{"formula": "Bi₂Te₃ (bismuth telluride)", "sg": "P-3m1", "xc": "rev-vdW-DF2", "harmonic mean of the directional hole effective masses [m_e]": 0.212, "experiment": "Bi2Te3 (R-3m): hole mass = 0.21 m_e (300 K)"}
{"formula": "PdZrGe", "sg": "P-6m2", "xc": "DFT (PBEsol)", "remark": "without LO-TO splitting", "maximum zone-center phonon frequency (no LO-TO splitting) [1/cm]": 246}
{"formula": "Cu₇Cr", "sg": "Fm-3m", "xc": "hybrid DFT (HSE06)", "bulk modulus K [GPa]": 116}
{"formula": "Zn₃Pt₅", "sg": "Cmmm", "case": "-1% [001] uniaxial strain", "xc": "DFT (PBEsol)", "mean density of states in a window of roughly ±0.2 eV centred on EF [states/eV per atom]": 0.553, "elastic strain energy [meV/atom]": 0.645, "uniaxial stress (+ tensile, − compressive) [GPa]": -1.329}
{"formula": "C₆H₄BrNO", "sg": "P2₁/c", "case": "at p = 2 GPa", "xc": "r²SCAN+D3(BJ)", "remark": "doubtful", "effective mass of electrons [m_e]": 3.69}
{"formula": "Ba2In3GaO8", "sg": "P3", "xc": "revTPSS", "remark": "doubtful: it includes the strain energy of another functional's geometry", "heat of formation [eV per atom]": -1.82}
{"formula": "In3B2P5", "sg": "R-3m", "xc": "DFT (PBEsol)", "heat of formation [eV per atom]": 0.32}
{"formula": "PbAg₈", "sg": "I4/mmm", "xc": "hybrid DFT (HSE06)", "heat of formation [eV per atom]": 0.02}
{"formula": "Ca3RhO6", "sg": "Fm-3m", "xc": "DFT (PBEsol)", "heat of formation [eV per atom]": -1.94}
{"formula": "SnHgNa₂S₂Te₂", "sg": "Fmm2", "xc": "PET-MAD-S 1.6 (machine-learned potential)", "average volume per atom [A^3/atom]": 32.4}
{"formula": "NbHf₂LuO₈", "sg": "I-4m2", "xc": "hybrid DFT (HSE06)", "theoretical lowest direct bandgap [eV]": 4.228, "harmonic mean of the directional hole effective masses [m_e]": 4.305}
{"formula": "SrFeCr2O8", "sg": "P-3m1", "case": "+2% uniaxial strain along [11-20]", "xc": "DFT (r2SCAN)", "average volume per atom [A^3/atom]": 14.3}
{"formula": "CuPt₃Co₃", "sg": "Cm", "xc": "HISS", "net magnetization [μB/atom]": 1.03}
{"formula": "C24H12Cl6", "sg": "P-1", "xc": "r²SCAN+D3(BJ)", "remark": "doubtful: the cell isn't fully relaxed", "heat of formation [eV per atom]": 0.01}
{"formula": "ZnGeH₆", "sg": "R-3", "xc": "hybrid DFT (HSE06)", "remark": "doubtful: it includes the strain energy of another functional's geometry", "heat of formation [eV per atom]": 0.36}
{"formula": "Pd5PtC2", "sg": "C2", "xc": "hybrid DFT (HSE06)", "mean density of states in a window of roughly ±0.2 eV centred on EF [states/eV per atom]": 0.293}
{"formula": "FeCoPt", "sg": "P63/mmc", "xc": "mBEEF", "net magnetization [μB/atom]": 1.72}
{"formula": "ordered Ta₀.₅Nb₀.₅Mo₇", "sg": "Cmmm", "xc": "DFT (r2SCAN)", "volumetric mass density [g cm⁻³]": 10.52, "⟨dNN⟩ [Å]": 2.728, "lattice parameter a [Å]": 6.350, "unit-cell parameter b [Å]": 8.975, "lattice parameter c [Å]": 8.961, "mean distance d_avg of the 8 nearest atoms from the Ta site [Å]": 2.766}
{"formula": "beta-germanium nitride", "sg": "P6₃/m", "case": "+1.2% shear, axes [1-100] and [11-20]", "xc": "DFT (PBEsol)", "theoretical lowest direct bandgap [eV]": 1.978}
{"formula": "PtZrGe", "sg": "Pnma", "xc": "DFT (LDA)", "mean density of states in a window of roughly ±0.4 eV centred on EF [states/eV per atom]": 0.306}
{"formula": "SrCa3S4", "sg": "Cmmm", "xc": "DFT (r2SCAN)", "heat of formation [eV per atom]": -2.45}
{"formula": "GaZn₂AuSr", "sg": "I4mm", "xc": "DFT (PBEsol)", "bulk modulus K [GPa]": 69}
{"formula": "NbTlF₈", "sg": "Amm2", "xc": "DFT (PBEsol)", "effective mass of electrons [m_e]": 0.48}
{"formula": "GeSb4Se7", "sg": "P-3m1", "xc": "r²SCAN+rVV10", "remark": "doubtful: the gap is so narrow that the bands may be inverted", "effective mass of electrons [m_e]": 0.14}
{"formula": "NiZrGe", "sg": "P4/nmm", "case": "at p = 15 GPa", "xc": "DFT (r2SCAN)", "relative volume variation [%]": -7.797}
{"formula": "ordered Al₀.₂₅Ga₀.₇₅SBr", "sg": "Cm", "case": "at the lattice parameters of AlGa₃S₄I₄", "xc": "rVV10", "harmonic mean of the directional hole effective masses [m_e]": 1.578}
{"formula": "MnSnHfN", "sg": "Cmcm", "xc": "DFT (LDA)", "mean density of states in a window of roughly ±0.2 eV centred on EF [states/eV per atom]": 0.863}
{"formula": "ordered K₁.₅Na₀.₅AuAs", "sg": "Pm", "case": "at p = 2 GPa", "xc": "B3LYP", "theoretical electronic band gap [eV]": 1.82}
{"formula": "BGa₂Sb₃As₆", "sg": "P3m1", "xc": "DFT (LDA)", "mean density of states in a window of roughly ±0.4 eV centred on EF [states/eV per atom]": 0.288}
{"formula": "KNaSrCaCl6", "sg": "R3", "xc": "DFT (r2SCAN)", "effective mass of electrons [m_e]": 0.45}
{"formula": "BiAs₂GaSe₂Te₄", "sg": "Pm", "xc": "rev-vdW-DF2", "average volume per atom [A^3/atom]": 28.0}
{"formula": "V4Al23", "sg": "P63/mmc", "xc": "HSE12s", "average volume per atom [A^3/atom]": 15.7}